[r2SCAN+rVV10] monoclinic ZnCu2SiTeSe3 (space group Cm), (22-3)-oriented surface: surface energy = 0.56 J/m²
[DFT (r2SCAN)] cubic TlNi6Y12 (space group Im-3), (110)-oriented surface: surface energy = 1.17 J/m²
[DFT (r2SCAN)] orthorhombic Ti6Ge5 (space group Ibam), (010)-oriented surface: surface energy = 1.59 J/m²
[DFT (r2SCAN)] monoclinic Al3GaW3Ge2 (space group C2), (001)-oriented surface: surface energy = 2.01 J/m²
[DFT (r2SCAN)] trigonal MoVC (space group P3m1), (01-11)-oriented surface: surface energy = 2.36 J/m²
[DFT (r2SCAN)] triclinic HfCa4N4 (space group P-1), (111)-oriented surface: surface energy = 1.22 J/m²
[DFT (r2SCAN)] triclinic Bi8CuAl7B16O48 (space group P1), (1-10)-oriented surface (remark: perhaps lowered by a distortion): surface energy = 0.87 J/m²
[DFT (r2SCAN)] orthorhombic GaTiSi (space group Cmcm), (131)-oriented surface: surface energy = 1.55 J/m²